Simulation summary

Within PET-OMat-S (machine-learned potential), a neutral Li interstitial in Ga3P2As (space group Cm) (36-atom cell, from the pure elements) is found to have a formation energy of -0.29 eV.